Simulation summary

Within r²SCAN+rVV10, RbCs2Sb2Cl9 (P-3m1, no. 164) is found to have a density of states effective mass for electrons of 2.5 m_0, a Nc at 300 K of 9.7e+19 per cm³, a ΔE to next CB of 0.00 eV, an effective mass of holes of 0.98 m_0, a hole DOS effective mass of 1.2 m_0 and a NV (300 K) of 3.5e+19 per cm³.

Within r²SCAN+U, NiPbLi2O4 (Imma, no. 74) is found to have a density of states effective mass for electrons of 0.45 m_0, a Nc at 300 K of 7.5e+18 per cm³, a gap to the next-higher conduction band in the same spin channel of 1.40 eV, an effective mass of holes of 2.1 m_0, a hole DOS effective mass of 6.6 m_0 and a NV (300 K) of 4.2e+20 per cm³.

CoC4O4·4H2O (C2/c, no. 15) was studied in r²SCAN+U+rVV10, where its density of states effective mass for electrons equals 5.4 m_0, its Nc at 300 K equals 3.2e+20 per cm³, its gap to the next-higher conduction band in the same spin channel equals 0.08 eV, its effective mass of holes equals 2.2 m_0, its hole DOS effective mass equals 2.8 m_0 and its NV (300 K) equals 1.2e+20 per cm³.

Ga2SrAs2O7 (R32, no. 155) was studied in DFT-r2SCAN, where its density of states effective mass for electrons equals 5.2 m_0, its Nc at 300 K equals 2.9e+20 per cm³, its ΔE to next CB equals 0.77 eV, its effective mass of holes equals 4.5 m_0, its hole DOS effective mass equals 11 m_0 and its NV (300 K) equals 8.9e+20 per cm³.

Ga2CdCl4 (Pbam, no. 55) was studied in r²SCAN+rVV10, where its density of states effective mass for electrons equals 1.7 m_0, its Nc at 300 K equals 5.5e+19 per cm³, its ΔE to next CB equals 0.00 eV, its effective mass of holes equals 1.3 m_0, its hole DOS effective mass equals 2.0 m_0 and its NV (300 K) equals 7.1e+19 per cm³.

Cd3SrRb4F12 (Im-3m, no. 229) was studied in DFT-r2SCAN, where its density of states effective mass for electrons equals 0.52 m_0, its Nc at 300 K equals 9.3e+18 per cm³, its ΔE to next CB equals 2.64 eV, its effective mass of holes equals 1.2 m_0, its hole DOS effective mass equals 1.1 m_0 and its NV (300 K) equals 3e+19 per cm³.

Within r²SCAN+U, Li2V2(PO4)3 (P21/c) is found to have a density of states effective mass for electrons of 10 m_0, a Nc at 300 K of 8.4e+20 per cm³, a gap to the next-higher conduction band in the same spin channel of 0.00 eV, an energy offset to the CBM of the other spin channel of 0.99 eV, an effective mass of holes of 16 m_0 and a hole DOS effective mass of 11 m_0.

Within DFT-r2SCAN, InKAs2O7 (P-1, no. 2) is found to have a density of states effective mass for electrons of 0.45 m_0, a Nc at 300 K of 7.6e+18 per cm³, a ΔE to next CB of 1.47 eV, an effective mass of holes of 26 m_0, a hole DOS effective mass of 13 m_0 and a NV (300 K) of 1.2e+21 per cm³.